DFT results

Formula; System; Method; Remark; Result
low-density amorphous InGaZnO4 (5.53 g/cm³); "O atom (bonded to 2 In, 1 Ga and 1 Zn; 3.73 Å from the defect) (the lower in coupling of 2 such) at interstitial H (charge +1; as a hydroxyl; nearest metals Zn at 2.3 Å, Zn at 2.4 Å, In at 2.5 Å, Ga at 2.7 Å and Ga at 3.4 Å)"; HSE06 on r2SCAN geometries; "such values missed their lab check; a learned potential made the glass"; nuclear quadrupole coupling constant C_Q of ¹⁷O 2.90 MHz
Ga–As bond cleavage in Ga(OH)2(H2O)-AsH2 (a cluster model of GaAs) by H3PO4 in aqueous solution; pathway with the entering group first bound to the metal, at 1 M etchant with 3 more explicit waters; PBE0-D3(BJ)/SMD//B3LYP-D4; "this method missed its lab check; in ωB97M-V/SMD it lies below a neighboring minimum, so is no barrier from that side; includes the metal's uptake of water; the metal may hold too few waters"; free energy at 25 °C of the third activated complex (cleavage of the Ga-As bond) with the separated reactants taken as zero -2.6 kJ mol⁻¹
Al(CH2CHCH2)(a) → Al(a) + CH2CHCH2(a) on the (110) face of CoAl exposing both Al and Co; -; harmonic transition-state theory on rev-vdW-DF2; this method missed its lab check on barriers; "log10 of the forward rate constant in s⁻¹ at 200 °C 5.0; log10 of the forward rate constant in s⁻¹ at 300 °C 6.5; log10 of the forward rate constant in s⁻¹ at 400 °C 7.6; lg(k_rev/s⁻¹) at 300 °C, site-normalised, unit coverages 7.6"
Cl on Se's site beside Cl on Se's site in the same plane in free-standing monolayer 2H-WSe2; -; hybrid DFT (HSE06); such values missed their lab check; "(+/2+) charge transition level above the VBM 0.35 eV; (+/2+) charge transition level below the CBM 1.73 eV; ε(+2/+1) vs. vacuum -5.12 eV; (0/+) charge transition level above the VBM 1.15 eV; (0/+) charge transition level below the CBM 0.92 eV; ε(+1/0) vs. vacuum -4.32 eV"